Simulation summary

tetragonal ZrFe4P2 (P42/mnm, tetragonal) / r2SCAN meta-GGA / absorption cross section per particle volume (C_abs/V) for a small sphere immersed in water, 400 to 700 nm: 15 μm²/μm³ / absorption cross section per particle volume (C_abs/V) for a small sphere immersed in water, 700 to 1350 nm: 5.4 μm²/μm³
tetragonal Ti2Cu4GaAl (P4/mmm, tetragonal) / r2SCAN meta-GGA / absorption cross section per particle volume (C_abs/V) for a small sphere immersed in water, 400 to 700 nm: 14 μm²/μm³ / absorption cross section per particle volume (C_abs/V) for a small sphere immersed in water, 700 to 1350 nm: 6.8 μm²/μm³
Sr12Ag6Al (Im-3) / r2SCAN meta-GGA / absorption cross section per particle volume (C_abs/V) for a small sphere immersed in water, 400 to 700 nm: 39 μm²/μm³ / absorption cross section per particle volume (C_abs/V) for a small sphere immersed in water, 700 to 1350 nm: 8.2 μm²/μm³
tetragonal Hf2IrB2 (P4/mbm, tetragonal) / r2SCAN meta-GGA / absorption cross section per particle volume (C_abs/V) for a small sphere immersed in water, 400 to 700 nm: 14 μm²/μm³ / absorption cross section per particle volume (C_abs/V) for a small sphere immersed in water, 700 to 1350 nm: 3.9 μm²/μm³